Calculated properties

| Crystal | Symmetry | Case | Method | Result |
|---|---|---|---|---|
| lanthanum vanadium oxide (La5V2O12) | C2 | - | r²SCAN+U | ΔH_f -3.4 eV per atom |
| CdGa2SiAs4 | I-42m | - | r²SCAN+rVV10 | ΔH_f -0.3 eV per atom |
| MoFe6As4 | I4mm | - | r²SCAN | maximum local magnetic moment 2.64 μB; saturation magnetic polarisation J_s 0.00 T; magnitude of the spin polarization at the Fermi level 0.00 %; energy of the lowest non-ferromagnetic order relative to the ferromagnetic state -57 meV per magnetic atom |
| scandium hafnium nitride (ScHf6N9) | P-31m | - | r²SCAN | net magnetic moment μ 0.0 Bohr magnetons per atom |
| ThHf2N3 | P-3m1 | - | r²SCAN | net magnetic moment μ 0.0 Bohr magnetons per atom |
| zinc gallium fluoride (ZnGaF5) | C2/c | (100) facet | r²SCAN | surface energy σ 0.6 J m⁻² |
| Zn4Ta2O9 | P-3c1 | - | HSE06 | net magnetic moment μ 0.0 Bohr magnetons per atom |
| scandium hafnium niobium nitride (Sc2Hf5NbN8) | I4/mmm | - | r²SCAN | compression modulus 269 GPa |
| NbO(PO4) | P4/nmm | - | HSE06 | net magnetic moment μ 0.0 Bohr magnetons per atom |
| lanthanum gallium molybdenum oxide (La3Ga3Mo2O12) | Ia-3d | - | HSE06 | calculated min. direct gap 2.28 eV; calculated electronic band gap E_g with SOC included 2.26 eV; density 6.32 g/cm^3; formation energy with respect to competing phases 15 meV/atom |
| CaYAlO4 | Cmcm | - | r²SCAN | ΔH_f -3.5 eV per atom |
| cesium erbium arsenide (Cs3ErAs2) | Ia-3 | (111) facet | r²SCAN | surface energy σ 0.2 J m⁻² |